Calculated properties

HSE run on orthorhombic Ag2NaKGeS4 (No. 22) finished: theoretical least direct gap = 2.54 eV, theoretical band gap with spin-orbit coupling = 2.53 eV
an optimally tuned hybrid (PBE-based) run on orthorhombic UPbO4 (No. 57) finished: tuned share of exact exchange at short range = 19.0 %, spread of the Wannier function that it's tuned on = 2.52 Å²
HSE run on Bi14CrO24 (P1) finished: theoretical band gap = 3.03 eV
r2SCAN+U+rVV10 run on tetragonal CrLiGeO4 (No. 95) finished: volume = 9.8 Å³/atom
r²SCAN run on NiCuAl (Cmcm), (130) surface, no spin finished: work function = 4.39 eV
r2SCAN+rVV10 run on EuI3 (Cmcm) finished: shear modulus = 9 GPa, Young's modulus = 24 GPa
r²SCAN run on ZnAs2 (P21/c) finished: formation energy = -0.22 eV/atom; vs measured: formation enthalpy -10 kcal/mol (298 K)
a fit to the RPA's screening (on r2SCAN's bands) run on monoclinic Cd3Se2S (No. 9) finished: inverse range of the screening = 1.19 Å⁻¹
r²SCAN run on monoclinic In15Ag16HoSe16S16 (No. 5), (201) surface plane finished: surface energy = 0.40 J/m2
r²SCAN run on Cd2Ga2O5 (R3m), (11-20) surface finished: ionization energy = 5.76 eV
r2SCAN, from the Fermi surface run on orthorhombic Ir2Rh (No. 71) finished: mean plasma frequency = 8.55 eV
r²SCAN run on WC-type ZrS (P-6m2), (20-21) surface finished: surface energy = 1.74 J/m2